{"formula": "the fcc Rh(111) / Pd3Si-terminated Fe2P-type Pd2Si(0001) junction", "case": "listed from the bottom up, matched at 16:3 surface cells, strained by up to 2.1%, each crystal's close-packed rows turned from the last one's by 21°", "xc": "r2SCAN", "remark": "an idealized interface; a lower structure may exist", "net Bader charge per area of the lower Rh [e/nm²]": -2.1, "net Bader charge per area of the upper Pd2Si [e/nm²]": 2.1}